TlPd2Se3 (P-3m1, #164) / GW (G0W0@HSE06) / calculated smallest direct band-gap energy Eg,dir 0.88 eV / renormalisation factor Z at the valence-band maximum 0.76 / quasiparticle renormalization factor Z at the CBM 0.76 / calculated band gap with SOC 0.72 eV / calculated lowest direct bandgap including spin-orbit interaction 0.82 eV
Ti2PdPt (Cmmm) / r2SCAN / volume dependence of the magnetic moment, ∂ln m/∂ln V 0.89 / bulk modulus 187 GPa
La6P2Te3Se (C2/m, #12) / r2SCAN+rVV10 / absorptive part of the interband relative permittivity at 3 eV 4.8 / absorptive part of the interband relative permittivity at 5 eV 8.9
Ba3Ga2Se6 (C2/c, #15) / r2SCAN+rVV10 / ΔEf -1.7 eV/atom